Calculated properties

Within r2SCAN, In5Pt (space group P21/m, monoclinic) is found to have a L* (CIELAB colour) of 90, a CIELAB a* of 0.00, a yellowness (b*) of 1 and a chroma in the CIE L*a*b* colour space of 1.